First-principles data

compound  symmetry  method  result
Sc<sub>5</sub>RuZn<sub>4</sub>  No. 123  DFT (r2SCAN)  interband ε2 (0.5 eV) 14; interband ε2 (0.75 eV) 6.2; interband ε2 (1 eV) 9.0; interband ε2 (1.25 eV) 15; interband ε2 (1.5 eV) 19; interband ε2 (2 eV) 15
La<sub>3</sub>CBr<sub>5</sub>  No. 15  r2SCAN+rVV10  mean electron mass 1.50 electron masses
CeCdTl  No. 194  DFT (r2SCAN)  energy of formation -0.40 eV per atom
Cs<sub>2</sub>Cu<sub>2</sub>ZrS<sub>4</sub>  No. 21  r2SCAN+rVV10  electron mass (along a) 0.44 m_e; electron mass (along c) 0.58 m_e; electron mass (along b) 1.2 m_e